{"formula": "In4SbSe3(100) surface", "sg": "I4/mmm", "case": "11.8 Å film", "xc": "DFT-r2SCAN", "mean distance to the nearest neighbour [Å]": 2.859, "distance between the film's outermost nuclei [Å]": 9.588, "shortest distance between two atoms [Å]": 2.794}
{"formula": "CdZn4Se2Te3", "sg": "Cm", "case": "Bi_Te center (next to 3 Cd and 1 Zn), 1 in 9", "xc": "SevenNet-l3i5 (machine-learned potential)", "substitution energy [eV]": 1.4}
{"formula": "Zr5C4N", "sg": "C2/m", "case": "neutral Zr vacancy (site 3 of 3), 30-atom cell, from the pure elements", "xc": "DFT-PBEsol", "remark": "doubtful: it relaxed to a cell whose proportions differ from the given one's by over 8%", "formation energy [eV]": 9.3}
{"formula": "Rb4IrO4", "sg": "C2/m", "xc": "DFT-PBEsol", "volume [Å³/atom]": 21}
{"formula": "PdPt3Ge2(110) surface", "sg": "Pmc2_1", "case": "9.9 Å film", "xc": "HISS", "density of states within about 0.2 eV of the Fermi level [states/eV per atom]": 0.254}
{"formula": "TaNbSi", "sg": "Fmmm", "xc": "DFT-r2SCAN", "lattice constant a [Å]": 5.072, "lattice constant b [Å]": 8.738, "lattice constant c [Å]": 8.747, "density [g/cm³]": 10.35, "mean distance to the nearest neighbour [Å]": 2.604, "shortest distance between two atoms [Å]": 2.536}
{"formula": "FePt2Au(110) surface", "sg": "P4/mmm", "case": "7.8 Å film", "xc": "DFT-r2SCAN", "net magnetic moment [μB/atom]": 1.0}
{"formula": "TaWN(11-20) surface", "sg": "P3m1", "case": "6.1 Å film", "xc": "vdW-DF", "remark": "doubtful: it includes the strain energy of another functional's geometry", "surface energy [J/m2]": 2.0}
{"formula": "H2CuSe2O6", "sg": "P2_1/c", "case": "Al_Cu center, 1 in 4", "xc": "DFT-PBEsol", "remark": "not the ground state", "net spin moment of the cell [μB]": 2, "largest spin moment on one atom [μB]": 0.480}
{"formula": "InAlAsSb(11-20) surface", "sg": "R3m", "case": "6.5 Å film", "xc": "DFT-HSE06", "calculated smallest direct gap [eV]": 0.926}
{"formula": "TaV2Ge6", "sg": "C222", "xc": "PBEsol+DMFT", "largest lasting moment of a d shell in the paramagnet [μB]": 0.309, "largest instantaneous moment of a d shell [μB]": 1.917, "mass enhancement of the quasiparticles": 1.233}
{"formula": "TaWCN", "sg": "P-6m2", "xc": "LAK", "density of states within about 0.4 eV of the Fermi level [states/eV per atom]": 0.152}
{"formula": "Sc4Au3Ge", "sg": "R-3m", "xc": "DFT-HSE06", "density of states within about 0.4 eV of the Fermi level [states/eV per atom]": 0.438}
{"formula": "FeIr2Pt", "case": "(100) film, about 8 Å thick", "xc": "MS-B86bl", "work function [eV]": 5.1}
{"formula": "AgPd2AuO4", "sg": "P2/m", "case": "neutral Va_O center (4-fold site), 24-atom cell", "xc": "DFT-PBEsol", "density of states within about 0.4 eV of the Fermi level [states/eV per atom]": 0.385}
{"formula": "δ-Al3Ni2", "sg": "P-3m1", "case": "Li_Ni center, 1 in 12", "xc": "SevenNet-l3i5 (machine-learned potential)", "substitution energy [eV]": 1.5}
{"formula": "Sr6RhGa2", "sg": "P-62m", "xc": "DFT-r2SCAN", "formation energy [eV/atom]": -0.3}
{"formula": "Pb3Se2Te", "sg": "P-3m1", "case": "(11-20) surface, 6.6 Å film", "xc": "r2SCAN+rVV10", "ionization energy [eV]": 4.5}
{"formula": "AgBSe2(110) surface", "sg": "I-42d", "case": "8.0 Å film", "xc": "TM", "ionization energy [eV]": 5.4}
{"formula": "Na2InGaSe4", "sg": "I-4", "xc": "DFT-r2SCAN", "hole mass (harmonic mean over directions) [m_e]": 0.557}
{"formula": "Sr5Bi2O2", "sg": "P4/mmm", "xc": "SevenNet-0 (machine-learned potential)", "formation energy [eV/atom]": -1.7}
{"formula": "Y8GeP3Te4", "sg": "R-3m", "case": "neutral Te_i center, 32-atom cell", "xc": "DFT-r2SCAN", "density of states within about 0.4 eV of the Fermi level [states/eV per atom]": 0.322}
{"formula": "BeCd3Te4", "sg": "I-42m", "case": "Ga_Cd center (site 1 of 2), 1 in 15", "xc": "DFT-r2SCAN", "calculated widest gap near the Fermi level [eV]": 1.009, "calculated gap between filled and empty levels [eV]": 0.067}
{"formula": "La3In2", "case": "(010) thin film, about 7 Å thick, with Pb for the outermost In", "xc": "DFT-PBEsol", "work function [eV]": 3.8}